amorphous InGaZnO4 cooled from the melt at 270 K/ps, Zn atom (bonded to 4 O; 3.60 Å from the defect) at interstitial H (charge -1; as a hydroxyl; nearest metals In at 2.5 Å, In at 2.5 Å, In at 2.8 Å, Zn at 2.8 Å and In at 3.0 Å)
functional: DFT-r2SCAN
remark: such values missed their lab check; a learned potential made the glass; metals trap two of the electrons, and in HSE06 such forms are almost never as stable as charge +1
quadrupole coupling C_Q of ⁶⁷Zn: 21.4 MHz
field-gradient asymmetry η: 0.38